| Crystal | System | Theory | Remark | Result |
|---|---|---|---|---|
| clean Ta(110) | ordered monolayer of the sulfonic acid C4H10O3S (R-SO3H → RSO3* + ½ H2, R = butyl), molecular coverage 5.21 nm⁻², 2 per periodic cell | optB88-vdW on rev-vdW-DF2 geometries | this kind of calculation missed its lab check; such changes were mostly too negative; noisy by about 0.05 eV | change in work function after coating (Δφ) -2.65 eV |
| OH-saturated 4H-SiC(0001), each outermost Si carrying one OH | ordered monolayer of the aminosilane C10H16F9NSi (O-H* + R-SiMe2(NMe2) → O-SiMe2R* + HNMe2, R = 1H,1H,2H,2H-perfluorohexyl), molecular coverage 2.44 nm⁻², 1 per periodic cell | r2SCAN+rVV10 on rev-vdW-DF2 geometries | this kind of calculation missed its lab check; on the hexagonally stacked one of this polytype's two terraces; such changes were mostly too negative; the uncoated slab has two close forms, which differ in work function | surface-dipole contribution to the work function change on coating (vacuum-level step, no band bending) 0.96 eV |
| bare RuAl(110) | ordered monolayer of the phosphonic acid C6H7O3P (R-PO(OH)2 → RPO3H* + ½ H2, R = phenyl), 3.19 molecules per nm², 2 per cell | optB88-vdW on rev-vdW-DF2 geometries | this kind of calculation missed its lab check; r2SCAN+rVV10's magnetism here may be an artefact; such changes were mostly too negative; noisy by about 0.05 eV; a ring has leant over, and binds through its carbons | change in work function after coating (Δφ) -0.21 eV |
| clean ($\bar{1}$11) surface of monoclinic ZrO$_2$ | ordered monolayer of the phosphonic acid C7H9O3P (R-PO(OH)2 → RPO3H* + H*, R = benzyl, H* on a surface anion), molecular coverage 4.51 nm⁻², 2 per periodic cell | BEEF-vdW on rev-vdW-DF2 geometries | this kind of calculation missed its lab check; such changes were mostly too negative; a proton has passed between the heads, so the equation gives their average form | surface-dipole contribution to the work function change on coating (vacuum-level step, no band bending) -0.73 eV |